| compound | case | theory | remark | thermodynamic threshold energy at 0 K [eV] |
|---|---|---|---|---|
| gas-phase dissociative ionization e⁻ + Hacac → CH3C(OH)CHCO⁺ + CH3 + 2 e⁻ | parent molecule: acetylacetone (enol) | CCSD(T)//ωB97X-D3(BJ) | - | 10.05 |
| gas-phase dissociative ionization e⁻ + MoO(Me-amd) → Mo(Me-amd)⁺ + O + 2 e⁻ | Me-amd: N,N'-dimethylacetamidinato | B2GP-PLYP-D3(BJ)//ωB97X-D3(BJ) | not checked against measurements | 12.50 |
| gas-phase dissociative electron attachment e⁻ + BH2(NEtMe) → BH2 + NEtMe⁻ | - | CCSD(T)//ωB97X-D3(BJ) | not checked against measurements | 5.01 |
| electron-attachment-induced fragmentation of vapor-phase ReOCl into ReCl⁻ and neutral O | - | PBE0-D3(BJ)//ωB97X-D3(BJ) | not checked against measurements; includes a large, rough spin-orbit shift | 5.02 |
| gas-phase electron-impact dissociative ionization e + COCl₂ → CCl₂⁺ + O + 2e | - | PBE0-D3(BJ)//ωB97X-D3(BJ) | not checked against measurements | 16.21 |
| gas-phase dissociative ionization e⁻ + InH(OMe)2 → In(OMe)2⁺ + H + 2 e⁻ | - | r²SCAN-D4//ωB97X-D3(BJ) | not checked against measurements | 10.19 |
| gas-phase dissociative electron attachment e⁻ + Hdmap → (CH3)2NCH2C(CH3)OH⁻ + H | parent molecule: 1-dimethylamino-2-propanol | r²SCAN-D4//ωB97X-D3(BJ) | not checked against measurements | 3.83 |
| the gas-phase dissociative electron attachment e⁻ + SiH2(vinyl) → SiH2⁻ + C2H3 | - | CCSD(T)//ωB97X-D3(BJ) | not checked against measurements | 2.09 |
| electron-induced cleavage of a free BF₃(OH₂) molecule into neutral BF₃, the H₂O⁺ fragment ion and 2 outgoing electrons | - | r²SCAN-D4//ωB97X-D3(BJ) | not checked against measurements | 12.71 |
| dissociative electron ionization of gaseous SnO(OH)₂ to OH, rearranged SnO(OH)⁺ and 2e⁻ | - | ωB97M-V//ωB97X-D3(BJ) | not checked against measurements | 11.58 |
| gas-phase dissociative ionization e⁻ + Rh(hfac) → Rh + hfac⁺ (rearranged) + 2 e⁻ | hfac: hexafluoroacetylacetonato | r²SCAN-D4//ωB97X-D3(BJ) | not checked against measurements; a ground state's spin is unsure; an atom's spin-orbit lowering may be too small | 13.84 |
| electron-induced cleavage of a free Co(CO)₂(NO) molecule into neutral Co(CO)₂, the NO⁺ fragment ion and 2 outgoing electrons | - | B2GP-PLYP-D3(BJ)//ωB97X-D3(BJ) | not checked against measurements; the double hybrid and the other functionals disagree; spin-contaminated | 9.86 |